First-principles data

monoclinic ZnInSnN3 (space group Cc, monoclinic) was studied in DFT (PBEsol), where its calculated bandgap energy equals 0.0 eV.
Within DFT (PBEsol), hexagonal K2Cd (space group P6/mmm, hexagonal) is found to have a calculated bandgap energy of 0.0 eV.
tetragonal La2Ir4GaSi3 (space group P-4m2, tetragonal) was studied in SevenNet-0 (machine-learned potential) (remark: without LO-TO splitting), where its highest-frequency Γ mode without LO–TO splitting equals 353 cm-1.
orthorhombic ordered Zn0.75Hg0.25S0.75Te0.125Se0.125 (space group Imm2, orthorhombic) (-0.8% equibiaxial strain in (001)) was studied in HSE06 hybrid DFT, where its calculated bandgap energy equals 1.6 eV.